Calculated properties

According to optB88-vdW//rev-vdW-DF2, the reaction MoO2Cl2(g) + 3/2 Si2H6(g) → Mo(s) + SiCl2(g) + 2 SiO(g) + 9/2 H2(g) (remark: this method missed its lab check, putting depositions too far uphill) has a ZPE-uncorrected reaction energy (electronic energies only) of 2.85 eV, a Gibbs reaction energy at 200 °C, all gases at 1 bar each of -0.36 eV, a Gibbs reaction energy at 300 °C, all gases at 1 bar each of -0.96 eV and a Gibbs reaction energy at 400 °C, all gases at 1 bar each of -1.57 eV.

At the optB88-vdW//rev-vdW-DF2 level, the reaction Ru(EtCp)(dmpd)(g) + 28 O3(g) → Ru(s) + 14 CO2(g) + 10 H2(g) + 28 O2(g) (dmpd: 2,4-dimethylpentadienyl) (remark: this method missed its lab check, putting depositions too far uphill) shows a ZPE-uncorrected reaction energy (electronic energies only) of -92.85 eV, a Gibbs reaction energy at 200 °C, all gases at 1 bar each of -109.03 eV, a Gibbs reaction energy at 300 °C, all gases at 1 bar each of -112.14 eV and a Gibbs reaction energy at 400 °C, all gases at 1 bar each of -115.21 eV.